Calculated properties

reaction Co(CH2CHCH2)* + H* → Co* + CH3CHCH2* on Al/Co-terminated CoAl(110)
functional: RPBE//rev-vdW-DF2
remark: the program warned about an electronic state; may include the slab's own magnetism
ΔE‡ from the separately adsorbed reactants: 1.66 eV

non-crystalline SiCN hydrogenated to 39 at.% H (cell formula Si36N22C28H54), reaction Si-N + H2S → Si-SH + H-N of one molecule with one Si-N bond, at one 1.81 Å bond picked as typical, with the attacked Si bonded to 1 H, 1 N and 2 C, and the leaving N to 3 Si at angles of 109° and 123° to the bond, with the molecule beside it, before it reacts
functional: r²SCAN+rVV10
remark: the glass is a bond-switching model
q_Bader(attacked Si): 2.76 e
leaving N Bader charge: -2.30 e
Bader charge on the S atom of the molecule: 0.03 e
q_Bader(transferred H): -0.01 e

gaseous In(iPr)3
functional: PBE0-D3(BJ)
In-C bond length (central atom to ligand): 2.198 angstrom
intrinsic atomic orbital charge on the central In: 0.88 e
QTAIM atomic charge q(In) at the central atom: 1.17 e

SiH3CH2CHCH2* on Si-terminated NiSi2(111)
functional: r²SCAN+rVV10//rev-vdW-DF2
remark: the same calculation in rev-vdW-DF2 missed its lab check
binding energy to the surface (negative if bound): -1.22 eV
ΔEf (vs. CH4(g), SiH4(g), H2(g)): 2.18 eV